Computed values

Pd2Si (dipalladium silicide) (#194) was studied in LDA (remark: doubtful: it includes the strain energy of another functional's geometry), where its formation enthalpy equals -0.5 eV/atom. Measurements on Pd2Si (P-62m) find a formation enthalpy of -240.2 kJ/mol.
Within revPBE, GaAlN2 (#156) (biaxially strained by -2.4% in the (0001) plane) is found to have a volume per atom of 11 Å³/atom.
Within r²SCAN+rVV10, RuRhCo2 (#65) ((001) in-plane biaxial strain of +1.6%, no out-of-plane cell relaxation) (remark: doubtful) is found to have an E_strain of 9.202 meV/atom and a mean in-plane normal stress in the tension-positive convention of 7.332 GPa.
Within LDA, SnWO5 (#107) (remark: doubtful) is found to have a hole effective mass (harmonic mean over directions) of 1.495 m_0.